Calculated properties

## MgZnO2 [R3m], (11-20) surface, 8.2 Å film
PBE results
electron affinity (EA): 3.6 eV

## SrH2 [Fm-3m], (111) surface, 6.8 Å film
HSE06@PBE results
theoretical lowest direct band-gap energy E_dir: 4.035 eV

## Cd2MgO3 [P-3m1, trigonal]
PBE0@PBE results
theoretical lowest direct band-gap energy E_dir: 2.543 eV

## MoSeTe [P63mc], sheet, 2 layers
rev-vdW-DF2 results
remark: doubtful
electron affinity (EA): 5.0 eV

## Pb3ZrTi2O9 [Pmm2], neutral O vacancy (site 5 of 6), 30-atom cell, from the pure elements
PBEsol results
remark: doubtful: it includes the strain energy of another functional's geometry
formation energy E_f: 5.4 eV

## InZn5Mg6 [Imm2, orthorhombic]
PBE results
ΔE_f: 0.0 eV/atom

## MgZn2Se3 [P3m1], neutral Mg interstitial, 24-atom cell
PBEsol results
theoretical largest eigenvalue gap in the neighborhood of the Fermi level: 0.551 eV
theoretical energy separation between the highest filled and lowest empty states: 0.000 eV

## FeCl2 [P4_2/mnm, tetragonal], (100) facet, 5.9 Å thick film
LDA results
remark: not the ground state
D(E) averaged from about 0.2 eV below to about 0.2 eV above E_F: 1.232 states/eV per atom
spin polarization near the Fermi level: -100 %
largest on-site spin moment: 3.514 μB

## SnCs2I6 double perovskite, (111) facet, 20.9 Å thick film
HSE06@PBE results
theoretical E_gap: 1.1 eV

## Ta2Ga3, (100) film, about 10 Å thick ({310} on the underlying cubic axes), with Zn for the outermost Ga
PBE results
theoretical E_gap: 0.0 eV

## TiSiO4 [Cmmm], (100) surface, 9.4 Å film
PBE results
electron affinity (EA): 6.8 eV

## YCd4SbS3O [Pmmm]
HSE06 results
theoretical E_gap: 0.0 eV

## ScGeBiTe4, neutral point defect Ge_Te (next to 3 Bi and 3 Ge) in a sheet, 28-atom supercell, referenced to the pure elements
LAK results
remark: doubtful: it includes the strain energy of another functional's geometry
formation energy E_f: 1.8 eV

## gaspéite (NiCO3), neutral point defect V_Ni, 30-atom supercell, referenced to the pure elements
r2SCAN results
remark: doubtful: it includes the strain energy of another functional's geometry
formation energy E_f: 4.6 eV

## HfVS4 [C2/m], sheet, 2 layers
r2SCAN results
magnetic moment: 0.2 μB per atom

## Al2InN3 [P3m1, trigonal], (11-20) facet, 6.5 Å thick film
HSE06@PBE results
valence band maximum below the vacuum level: 6.2 eV

## ordered Y2Se0.5S0.5Te2 [Imm2, orthorhombic]
PBE results
average volume per atom: 35 A^3/atom

## In8AlGaAs10 [Pm]
r2SCAN+rVV10 results
remark: doubtful: the gap is so narrow that the bands may be inverted
directionally averaged hole effective mass (harmonic mean): 0.056 mₑ

## Ti2CN [R-3m, rhombohedral], (11-20) facet, 9.0 Å thick film
r2SCAN+D3(BJ)-ATM results
workfunction: 3.5 eV

## ZrNBr [Pmmn, orthorhombic], two-dimensional structure, 2-layer stack
HSE06@PBE results
theoretical lowest direct band-gap energy E_dir: 3.125 eV

## orthorhombic PdSi, (010) facet, 8.6 Å thick film
r2SCAN results
remark: doubtful: it includes the strain energy of another functional's geometry
γ_surf: 1.5 J m-2

## Ga2InSb3 [P3m1, trigonal], neutral point defect Ga_In, 24-atom supercell, referenced to the pure elements
PBE results
formation energy E_f: -0.2 eV

## NbN, (10-10) film, about 8 Å thick, with Hf for the outermost Nb
PBE results
mean nearest-neighbour (NN) spacing: 2.171 Å
thickness between the outermost atoms: 6.609 Å
shortest interatomic distance between a substituted site and the remainder of the film: 2.160 Å

## Cu2ZnSnS4 [I-4]
PBE results
theoretical largest eigenvalue gap in the neighborhood of the Fermi level: 0.515 eV
theoretical energy separation between the highest filled and lowest empty states: 0.084 eV